{"formula": "amorphous InGaZnO4", "case": "O atom (of a hydroxyl; neighbours Zn at 2.08 Å (which has 4 O), In at 2.22 Å (6 O), Zn at 2.26 Å (5 O); H at 0.969 Å; 0.97 Å from the defect) at interstitial H (charge -1; as a hydroxyl; nearest metals Zn at 2.4 Å, Zn at 2.5 Å, In at 2.6 Å, Zn at 3.0 Å and Ga at 3.4 Å)", "xc": "DFT-r2SCAN", "remark": "such values missed their lab check; a learned potential made the glass; metals trap two of the electrons, and in HSE06 such forms are almost never as stable as charge +1", "¹⁷O NMR quadrupolar coupling parameter C_Q [MHz]": -6.64, "quadrupole asymmetry parameter η": 0.56}
{"formula": "amorphous-phase In2O3", "case": "O atom (neighbours In at 2.08 Å (which has 4 O), In at 2.19 Å (4 O), In at 2.24 Å (5 O), In at 2.29 Å (7 O); 2.55 Å from the defect) at an O vacancy (charge 0; the missing O was bonded to 3 In; nearest metals In at 1.8 Å, In at 1.8 Å, In at 2.5 Å, In at 3.4 Å and In at 3.7 Å)", "xc": "HSE06 ΔSCF on r2SCAN geometries", "remark": "not checked against measurements; a learned potential made the glass", "core-electron binding energy shift ΔCEBE of O 1s from the O mean in the defect-free film [eV]": 0.48}
{"formula": "the aqueous cleavage of the Si-N bond of Si(OH)-NH at a corner of the cage Si4(NH)6, whose other corners bear H (a cluster model of silicon nitride) by HF", "case": "3 further explicit waters, etchant at 1 mol/L, associative path", "xc": "B3LYP-D4/C-PCM", "remark": "this method missed its lab check; ωB97M-V's Si-N barriers are far below those from measured etch rates", "increase in Gibbs energy at 25 °C across the pair of points setting the barrier in ωB97M-V [kJ mol⁻¹]": 27.6}
{"formula": "5-layer stack of WSe2 in AbA BcB CaC BcB CbC stacking", "case": "bottom-up stacking notation, uppercase anions", "xc": "rev-vdW-DF2 with spin-orbit coupling", "remark": "not checked against measurements", "difference in mean electrostatic potential at the atomic sites (layer 2 minus layer 1, counted from the bottom) [mV]": -42.3, "difference in mean electrostatic potential at the atomic sites (layer 3 minus layer 2, counted from the bottom) [mV]": -50.7, "difference in mean electrostatic potential at the atomic sites (layer 4 minus layer 3, counted from the bottom) [mV]": 49.4, "difference in mean electrostatic potential at the atomic sites (layer 5 minus layer 4, counted from the bottom) [mV]": -8.8}
{"formula": "isolated slab with 8 metal-atom layers built from bulk P21/c ZrO2 in the (110) orientation", "case": "with 3 adsorbed HCl per face in a 39 Å² surface unit cell", "xc": "LDA on r2SCAN+rVV10 geometries", "remark": "not checked against measurements", "specific surface energy (mean of both faces, relative to the crystal and free HCl at 0 K) [J/m2]": -0.58, "energy with respect to the bulk monoclinic (P21/c) phase and isolated HCl at 0 K [meV per cation]": -173.5, "binding energy per adsorbed HCl relative to the pristine film (negative for favorable binding) [eV]": -1.716}
{"formula": "hydroxylated (101) face of α-cristobalite (SiO2) bearing 4.9 Q³ silanols per nm²", "case": "etch step (*O)Si(OH)3 + H2O(g) + NH3(g) → *OH + NH3(g) + Si(OH)4(g) (H2O breaking the last Si-O back bond, with NH3 as the proton's relay; once the site has reacted with 2 H2O), supercell cross-section 1.63 nm²", "xc": "rev-vdW-DF2//r2SCAN+rVV10", "remark": "r2SCAN+rVV10 missed its lab check on barriers", "ΔE‡ relative to the adsorbed reactants [eV]": 1.08, "barrier height relative to the separated reactants [eV]": -0.20, "reverse activation energy from an intermediate [eV]": 0.88, "overall activation energy (maximum energy rise from any state to any later state, desorption included) [eV]": 1.90}
{"formula": "*C2H5 + *O → *C2H4 + *OH on Cu(111)", "xc": "RPBE//rev-vdW-DF2", "energy barrier measured from the isolated adsorbed reactants [eV]": 0.55}
{"formula": "bond scission of adsorbed CHCO that gives CHC* and O* on rhodium (211)", "xc": "optB88-vdW//rev-vdW-DF2", "remark": "not checked against measurements", "reaction energy with each species adsorbed separately [eV]": -0.32}
{"formula": "monoclinic (P21/c) ZrO2 with Se on 6.25% of the anion sites", "case": "relaxed lattice, Zr32O60Se4 simulation cell", "xc": "DFT-HSE06", "remark": "not checked against measurements", "calculated band gap (counting any defect levels) [eV]": 2.75}
{"formula": "clean Ru(0001)", "case": "reaction Hf(MeCp)2Me(OMe) → Hf(MeCp)2(OMe)* + Me* (Hf(MeCp)2Me(OMe) = methoxo(methyl)bis(methylcyclopentadienyl)hafnium) at a full inhibitor layer of bis(dimethylamino)dimethylsilane (bound by SiMe2(NMe2)2 → SiC6H17N2* + ½ H2; 1.9 per nm²), 1.57 nm² periodic slab, gas held at 10 Pa", "xc": "transition-state theory on rev-vdW-DF2//r2SCAN+rVV10", "remark": "not checked against measurements; a product has no bond to the surface, and might desorb; an unconfirmed saddle; the inhibitors move aside, over an unknown barrier; the product can fall back, so it assumes a further step that takes 1 s; with estimated vibrations", "common logarithm of the net per-site reaction rate in s⁻¹ at 150 °C, competition from other reactions ignored": -21.1, "common logarithm of the net per-site reaction rate in s⁻¹ at 250 °C, competition from other reactions ignored": -20.5, "common logarithm of the net per-site reaction rate in s⁻¹ at 350 °C, competition from other reactions ignored": -20.0}
{"formula": "hydroxylated monoclinic HfO2(-111), with 2.3 terminal OH and 2.3 bridging OH per nm²", "case": "N atom (in C4H12HfN2; bonded to 2 C and Hf, and to Hf of the surface) of the adsorbed product of the step O-H* + O-Hf(NMe2)3* → (O)2Hf(NMe2)2* + HNMe2 (earlier: Hf(NMe2)4 binds at O-H and loses NMe2 as HNMe2), coverage 0.76 per nm²", "xc": "HSE06 ΔSCF on r2SCAN+rVV10 geometries", "remark": "not checked against measurements; the product may have lower forms", "ΔE_B(N 1s) vs. N bonded to 2 C and 1 Hf in Hf(NMe2)4(g) [eV]": 0.14}
{"formula": "pristine Cu2O(111)", "case": "ordered monolayer of the phosphonic acid C6H6F9O3P (R-PO(OH)2 → RPO3H* + H*, R = 1H,1H,2H,2H-perfluorohexyl, H* on a surface anion), coverage 2.15 molecules nm⁻², 2 per surface cell", "xc": "optB88-vdW on rev-vdW-DF2 geometries", "remark": "not checked against measurements; a non-stoichiometric surface may be more stable; a proton has passed between the heads, so the equation gives their average form; includes a rearrangement of the surface", "average reaction energy per adsorbate (uncoated surface and gas as reference, negative = favourable) [eV]": -3.06}